formula; space group; method; result
SrYCuS3; Pnma, orthorhombic; r²SCAN, harmonic; "r2SCAN wavenumber of the lowest Γ-point optical phonon (negative when imaginary) 36 1/cm; maximum Γ-point phonon frequency ω_max (r²SCAN, no non-analytic term correction) 309 1/cm; lowest cell-doubling phonon frequency (r2SCAN, negative if imaginary) 26 1/cm; r²SCAN minimum phonon frequency (negative if imaginary, otherwise set to 0) 0 1/cm; highest r2SCAN phonon frequency 317 1/cm; average phonon frequency (r2SCAN) 181 1/cm"
TaRuSb; F-43m, cubic; r²SCAN+rVV10, harmonic; "r2SCAN wavenumber of the lowest Γ-point optical phonon (negative when imaginary) 165 1/cm; maximum Γ-point phonon frequency ω_max (r²SCAN, no non-analytic term correction) 237 1/cm; lowest cell-doubling phonon frequency (r2SCAN, negative if imaginary) 105 1/cm; r²SCAN minimum phonon frequency (negative if imaginary, otherwise set to 0) 0 1/cm; highest r2SCAN phonon frequency 296 1/cm; average phonon frequency (r2SCAN) 173 1/cm"
La3Au3Sb4; I-43d, cubic; r²SCAN, harmonic; "r2SCAN wavenumber of the lowest Γ-point optical phonon (negative when imaginary) 49 1/cm; maximum Γ-point phonon frequency ω_max (r²SCAN, no non-analytic term correction) 148 1/cm; lowest cell-doubling phonon frequency (r2SCAN, negative if imaginary) 39 1/cm; r²SCAN minimum phonon frequency (negative if imaginary, otherwise set to 0) 0 1/cm; highest r2SCAN phonon frequency 151 1/cm; average phonon frequency (r2SCAN) 98 1/cm"
B2 AgCd; -; r²SCAN, harmonic; "r2SCAN wavenumber of the lowest Γ-point optical phonon (negative when imaginary) 128 1/cm; maximum Γ-point phonon frequency ω_max (r²SCAN, no non-analytic term correction) 128 1/cm; lowest cell-doubling phonon frequency (r2SCAN, negative if imaginary) -13 1/cm; r²SCAN minimum phonon frequency (negative if imaginary, otherwise set to 0) -13 1/cm; highest r2SCAN phonon frequency 152 1/cm"